Computed values

r2SCAN+rVV10 predicts that the reaction Zr-O + NH3 → Zr-NH2 + H-O of one molecule with one Zr-O bond in ZrO2 with an amorphous structure (in the pre-reaction complex at one representative 2.02 Å Zr–O bond, attacked Zr coordinated by 7 O, leaving O by 3 Zr at 107° and 145° to that bond) (remark: a learned potential made the glass; other bonds change too) has a distance from the attacked Zr to the leaving O of 2.08 Å, a distance from the attacked Zr to the molecule's N of 3.01 Å, a distance from the molecule's N to the transferred H of 1.02 Å and a distance from the leaving O to the transferred H of 1.61 Å.